compound	space group	functional	result
W2IrCo	P4/mmm	PET-OMat-S (machine-learned potential)	elastic constant C44 183.0 GPa; ω_max(Γ) of the simulation cell 213.8 cm^-1; Poisson's ratio νH in the Hill approximation 0.294; polycrystalline P-wave velocity 5.133 km/s; transverse acoustic velocity vT in polycrystalline form 2.771 km/s; Debye temperature (elastic) 380.0 K
3R-tantalum disulphide	-	r²SCAN	electronic density of states near the Fermi level (within about 0.4 eV) 0.614 states/eV per atom